Calculated properties

## CsK2HgBr5 (Immm)
r2SCAN+rVV10 results
electron mass (along a): 0.47 m_e
electron mass (along b): 0.54 m_e
electron mass (along c): 1.2 m_e

## Na2CoS2 (Ibam)
r²SCAN results
electron mass (along c): 4.0 m_e
electron mass (along a): 4.6 m_e
electron mass (along b): 32 m_e

## RbFeTeO6 (P312)
r2SCAN+U results
electron mass (in the ab plane): 2.2 m_e
electron mass (along c): 12 m_e

## BiSe2 (C2/m)
r2SCAN+rVV10 results
electron mass (along b): 0.24 m_e
electron mass (along a): 0.26 m_e
electron mass (normal to the ab plane): 0.54 m_e

## C6H10N8O5 (P-1)
r2SCAN+rVV10 results
electron mass (at 13° from a): 4.8 m_e
electron mass (at 14° from the normal to the ac plane): 9.1 m_e
electron mass (at 3° from the normal to the ab plane): 45 m_e

## Cs2KNaTe2 (Ibam)
r2SCAN+rVV10 results
electron mass (along b): 0.26 m_e
electron mass (along a): 0.27 m_e
electron mass (along c): 0.28 m_e

## KLiIn2O4 (Cmcm)
r²SCAN results
electron mass (along a): 0.24 m_e
electron mass (along c): 0.27 m_e
electron mass (along b): 0.28 m_e

## LiHoW2O8 (P2/c)
r²SCAN results
electron mass (along b): 3.4 m_e
electron mass (at 9° from the normal to the bc plane): 5.0 m_e
electron mass (at 9° from c): 12 m_e

## wurtz-kesterite Li2ZnSnS4
r²SCAN results
electron mass (at 5° from the normal to the ab plane): 0.41 m_e
electron mass (at 5° from a): 0.43 m_e
electron mass (along b): 0.66 m_e

## ZnHPO4·H2O (P-1)
r2SCAN+rVV10 results
electron mass (at 19° from [110]): 0.46 m_e
electron mass (across that direction): 0.48 m_e

## Rb2Cr2US6 (C2/m)
r2SCAN+rVV10 results
electron mass (along a): 0.81 m_e
electron mass (along b): 0.83 m_e
electron mass (normal to the ab plane): 5.2 m_e

## Cs4B9Se9 (P-1)
r2SCAN+rVV10 results
electron mass (at 18° from [110]): 1.7 m_e
electron mass (at 19° from a): 3.5 m_e
electron mass (at 6° from the normal to the ab plane): 4.4 m_e